Calculated properties

r2SCAN gives an In atom (bonded to 5 O; 3.70 Å from the defect) at an O vacancy (charge 0; the missing O was bonded to 2 In and 2 Zn; nearest metals Zn at 1.5 Å, Zn at 1.9 Å, In at 1.9 Å, In at 2.4 Å and Ga at 3.5 Å) in amorphous InGaZnO4 (cooled at 270 K/ps) (remark: not checked against measurements; a learned potential made the glass; with the core hole its sign may differ) a ΔE_B(In 1s, initial state) with respect to the pristine-film In average of 0.01 eV and an initial-state In 1s core-level shift (CLS) from the same atom's binding energy in the pristine structure of -0.01 eV.